Within GAM, tetragonal HgCu2SiSe4 in I-42m, No. 121 is found to have a calculated band gap of 0.00 eV.
brownmillerite-type In2Sr2O5 (+2.4% biaxial (100) strain at constant perpendicular cell length) was studied in DFT (LDA), where its calculated direct band gap equals 0.898 eV.
monoclinic ZnPtHf in P2_1/m, No. 11 was studied in DFT-PBEsol, where its mean atomic volume equals 16.8 Å^3/atom.
Within DFT-PBEsol, monoclinic Hg3SSe2 in Cc, No. 9 is found to have a mean atomic volume of 27.6 Å^3/atom.
Within DFT-r2SCAN, La5ScIn2N2 in I4/mmm is found to have a formation enthalpy of -1.04 eV atom⁻¹.
Within DFT-PBEsol, trigonal MgKSbCl6 in P312, No. 149 is found to have a C33 of 13.97 GPa, a C44 of 6.75 GPa, a ν_VRH of 0.323, an isotropic aggregate VP of 3.120 km s⁻¹, a transverse sound velocity vt of the polycrystalline aggregate of 1.596 km s⁻¹ and an elastic Debye temperature θD of 172.5 K.
Cd3GeN in Pm-3m was studied in PET-MAD-S 1.6 (machine-learned potential), where its polycrystalline shear modulus in the Voigt-Reuss-Hill approximation equals 15.60 GPa, its E_VRH equals 44.03 GPa, its C11 equals 102.7 GPa, its C12 equals 73.17 GPa, its C44 equals 16.17 GPa and its ν_VRH equals 0.412.
monoclinic Mo2WSTe3Se2 in Cm, No. 8 ((001) biaxial strain, ε = +3%) was studied in RS-DDH, where its calculated direct band gap equals 1.395 eV.
Within DFT-r2SCAN, Sc2NiAl in P4/mmm is found to have a formation enthalpy of -0.49 eV atom⁻¹.
Within vdW-DF2, RuRh3 in Cmmm is found to have a mean atomic volume of 15.3 Å^3/atom.
hexagonal AlTi3 in P6_3/mmc, No. 194 was studied in HISS, where its calculated band gap equals 0.00 eV. As measured, it has a band gap of 0 eV (metallic, no gap).
Within DFT-r2SCAN, CrAu5 in C2/m (remark: not the ground state) is found to have a total magnetic moment per atom of 0.72 Bohr magnetons per atom.
Within PET-MAD-S 1.6 (machine-learned potential), monoclinic Al2Mo3Si4 in C2, No. 5 is found to have a mean atomic volume of 13.8 Å^3/atom.
Within r2SCAN+D3(BJ), LiBaAlBi2 in I-4m2 (remark: doubtful: the gap is so narrow that the bands may be inverted) is found to have an electron effective mass of 0.04 m₀.
monoclinic Sr2SeS2 in C2/m, No. 12 (fixed Ba2SeS2 cell) was studied in DFT-HSE06, where its calculated band gap equals 2.07 eV.
HfZrMoIr in F-43m was studied in DFT-HSE06 (remark: without LO-TO splitting), where its ω_max(Γ) equals 200 cm⁻¹.
Within HSE06+D3, rhombohedral COS in R3m, No. 160 (under an applied pressure of 3 GPa) is found to have a (V − V0)/V0 of -23.78 %.
trigonal Ga3PSb2 in P3m1, No. 156 (under an applied pressure of 0.5 GPa) was studied in SevenNet-l3i5 (machine-learned potential), where its mean atomic volume equals 25.8 Å^3/atom.
Within vdW-DF2, TaNb7AlGaGe2 in P1 is found to have a mean atomic volume of 18.2 Å^3/atom.
Within HSEsol, cubic Zn7Zr in Fm-3m, No. 225 (remark: without LO-TO splitting) is found to have an ω_max(Γ) of 241 cm⁻¹.
KLiTe in P-6m2 was studied in DSH, where its calculated band gap equals 3.59 eV.
Ca2Ta2O7 in Fd-3m was studied in DFT-PBEsol, where its calculated direct band gap equals 2.416 eV.
Hf3N4 in Fd-3m was studied in r2SCAN+D3(BJ), where its formation enthalpy equals -1.90 eV atom⁻¹.
tetragonal Mg5STe4 in I-4m2, No. 119 was studied in PBEsol+D3(BJ), where its calculated band gap equals 2.40 eV.
trigonal ZrGe5O3 in P31m, No. 157 was studied in DFT-HSE06, where its calculated band gap equals 0.00 eV.
KTlInBr3 in Imm2 was studied in vdW-DF3-opt1, where its calculated band gap equals 2.18 eV.
tetragonal AlPd2Pt in P4/mmm, No. 123 was studied in DFT-HSE06 (remark: without LO-TO splitting), where its ω_max(Γ) equals 231 cm⁻¹.
tetragonal LaGe2TaO8 in I-4, No. 82 was studied in DFT-PBEsol, where its calculated band gap equals 3.12 eV.
rhombohedral MgSe in R3m, No. 160 was studied in HISS, where its calculated band gap equals 4.10 eV. As measured, MgSe (zinc blende, F-43m) has a band gap of 4.05 eV (300 K).
rhombohedral VNb3Ta2 in R-3m, No. 166 was studied in DFT-PBEsol, where its mean atomic volume equals 17.2 Å^3/atom.
tetragonal Ga3Rh2Pd in P4/mmm, No. 123 was studied in LDA (VWN), where its DOS near EF (about ±0.2 eV) equals 0.382 states/eV per atom.
Within PBEsol+DMFT, RuGa2 in Fddd is found to have a max. long-lived d moment (PM state) of 0.043 μ_B and a largest instantaneous d-shell moment m_inst of 1.461 μ_B.